formula & case & theory & remark & result \\
\hline
interstitial fluorine in the Σ9 (221)[1-10] symmetrical tilt boundary of CsCl-structured RuAl & 3.75 solute atoms/nm² & PBEsol + Landauer transport & the same calculation in r2SCAN missed its lab check on pure metals' clean boundaries; may not be converged & solute-induced increase in specific grain boundary resistance 0.461 fΩ m²; specific resistance 1.28 fΩ m²; mean electron reflection probability 63.8 %; specific Landauer conductance (per unit area) 0.4989 ×10¹⁵ S/m² \\
Ag in the Σ = 5 (210) symmetric tilt boundary of fcc Ir, tilt axis [001] & substitutional solute on the Ir site, 1.21 atoms nm⁻² & LAK + Landauer transport & the same calculation in r2SCAN missed its lab check on pure metals' clean boundaries; may not be converged & solute-induced increase in specific grain boundary resistance 0.064 fΩ m²; specific resistance 0.549 fΩ m²; mean electron reflection probability 52.6 %; specific Landauer conductance (per unit area) 0.9582 ×10¹⁵ S/m² \\
Mo-doped (21-31) twin boundary in hcp Ru & substitutional solute on the Ru site, 3.21 atoms nm⁻² & r2SCAN + Landauer transport & this method missed its lab check on pure metals' clean boundaries; may not be converged & solute-induced increase in specific grain boundary resistance 0.066 fΩ m²; specific resistance 0.834 fΩ m²; mean electron reflection probability 55.8 %; specific Landauer conductance (per unit area) 0.6695 ×10¹⁵ S/m² \\
Cl at the Σ11 (113) symmetric tilt boundary about [1-10] in fcc Cu & substitutional solute on the Cu site, 3.14 atoms nm⁻² & PBEsol + Landauer transport & the same calculation in r2SCAN missed its lab check on pure metals' clean boundaries; may not be converged & solute-induced increase in specific grain boundary resistance 0.435 fΩ m²; specific resistance 0.500 fΩ m²; mean electron reflection probability 36.2 %; specific Landauer conductance (per unit area) 0.7245 ×10¹⁵ S/m² \\
Σ5 (210) symmetric tilt grain boundary about the [001] axis in L12 Al3Sc, with S substituting for Al & 2.68 solute atoms/nm² & PBEsol + Landauer transport & the same calculation in r2SCAN missed its lab check on pure metals' clean boundaries; the solute changed the boundary's structure; may not be converged & solute-induced increase in specific grain boundary resistance 0.48 fΩ m²; specific resistance 1.96 fΩ m²; mean electron reflection probability 53.2 %; specific Landauer conductance (per unit area) 0.2711 ×10¹⁵ S/m² \\
Ni at the [1-10]-tilt Σ3 (111) symmetric grain boundary in bcc W & interstitial impurity, 2.87 impurity atoms per nm² & LAK + Landauer transport & the same calculation in r2SCAN missed its lab check on pure metals' clean boundaries; may not be converged & solute-induced increase in specific grain boundary resistance -0.46 fΩ m²; specific resistance 1.22 fΩ m²; mean electron reflection probability 47.2 %; specific Landauer conductance (per unit area) 0.3885 ×10¹⁵ S/m² \\
Al at the Σ11 (113) symmetric tilt boundary about [1-10] in fcc Rh & substitutional solute on the Rh site, 1.19 atoms nm⁻² & LAK + Landauer transport & the same calculation in r2SCAN missed its lab check on pure metals' clean boundaries; may not be converged & solute-induced increase in specific grain boundary resistance 0.051 fΩ m²; specific resistance 0.237 fΩ m²; mean electron reflection probability 36.0 %; specific Landauer conductance (per unit area) 1.522 ×10¹⁵ S/m² \\
asymmetric Σ75 (3 -4 0)/(2 -11 10) coincidence site lattice boundary of 52.2° misorientation in CsCl-type NiAl with Ni substituted for Al & most stable configuration found, antisite areal density 6.5 nm⁻² & LAK + Landauer transport & the same calculation in r2SCAN missed its lab check on pure metals' clean boundaries; includes any change in the boundary's own structure; a lower structure may exist; may depend on the cell's size; may not be converged & solute-induced increase in specific grain boundary resistance 0.168 fΩ m² \\
carbon at the Σ17 (530) symmetric grain boundary with tilt axis [001] in body-centred cubic molybdenum & interstitial impurity, 3.46 impurity atoms per nm² & PBEsol + Landauer transport & the same calculation in r2SCAN missed its lab check on pure metals' clean boundaries; the solute changed the boundary's structure; may not be converged & solute-induced increase in specific grain boundary resistance -0.015 fΩ m²; specific resistance 0.796 fΩ m²; mean electron reflection probability 49.6 %; specific Landauer conductance (per unit area) 0.6231 ×10¹⁵ S/m² \\
Ag substituting for Si at the Σ11 (113)[1-10] symmetric tilt grain boundary in fluorite CoSi2 & 1.07 solute atoms/nm² & LAK + Landauer transport & the same calculation in r2SCAN missed its lab check on pure metals' clean boundaries; may not be converged & solute-induced increase in specific grain boundary resistance 0.18 fΩ m²; specific resistance 2.24 fΩ m²; mean electron reflection probability 64.0 %; specific Landauer conductance (per unit area) 0.2857 ×10¹⁵ S/m² \\